DFT results

SnCeCs2S4 (P2/m) by r²SCAN+rVV10 → formation energy from the elements -1.5 eV/atom
RbAgHgCl4 (P21/m) by r²SCAN+rVV10 → formation energy from the elements -1.2 eV/atom
Ni8Sc3Ge (R3m) by r2SCAN → formation energy from the elements -0.4 eV/atom
Cu2GdTlF8 (I422) by r2SCAN → formation energy from the elements -2.7 eV/atom
ordered KCd0.5Zn0.5F3 (Fm-3m) by r2SCAN → formation energy from the elements -2.8 eV/atom
AuRhLa3 (Cmcm) by r2SCAN → formation energy from the elements -0.7 eV/atom
Ag2BaSbCl8 (P-1) by r²SCAN+rVV10 → formation energy from the elements -1.3 eV/atom
PdTeS (P3m1) by r²SCAN+rVV10 → formation energy from the elements -0.3 eV/atom